Computed values

* bare, unpassivated (-111) surface of the monoclinic polymorph of HfO2, Ge atom (in Cl3Ge; bonded to 3 Cl, and to O of the surface) of reacted GeCl4 (split into Cl3Ge (on Hf and O) and Cl (on Hf)), surface coverage 0.76 nm⁻²: r2SCAN ΔSCF on r2SCAN+rVV10 geometries (remark: not checked against measurements; a 3p hole stands in for the 3d one; other products may be lower; less sure, as electrons probably drifted into a level that the hole pulls down) Ge 3d5/2 BE shift from Ge with 4 bonded Cl neighbors in GeCl4 vapor -1.16 eV, core-hole screening part of the Ge 3d5/2 CLS relative to Ge coordinated to 4 Cl in an isolated GeCl4 molecule -1.20 eV